We ran HSE12s on WMo8 (No. 139) and found that its density of electronic states g(E) within roughly 0.4 eV on either side of the Fermi level is 0.472 states/eV per atom.

When InGa3N2Sb2 (No. 5) is calculated with r2SCAN+SOC, the density of electronic states g(E) within roughly 0.4 eV on either side of the Fermi level is 0.130 states/eV per atom.